Calculated properties

bare (0001)-oriented β-Si3N4 surface, O atom (in C5MoO5; bonded to C, and to Si of the surface; O-C 1.27 Å, O-surface Si 1.84 Å) of reacted Mo(CO)6 (split into C5MoO5 (on N and Si) and CO (on N and Si)), adsorbate coverage of 0.67 per nm²; r²SCAN+rVV10 (remark: the surface is metastable, as it has a lower form; other products may be lower); height above the topmost non-hydrogen atom of the adsorbate-free surface 0.9 Å
bare monoclinic HfO2(-111), N atom (in C8H24N4Ta; bonded to 2 C and Ta; N-C 1.45 to 1.46 Å, N-Ta 2.02 Å) of the adsorbed product of the step Ta(NMe2)5 → Ta(NMe2)4* + NMe2*, coverage 0.76 per nm²; r²SCAN+rVV10 (remark: the product may have lower forms); height above the topmost non-hydrogen atom of the adsorbate-free surface 2.4 Å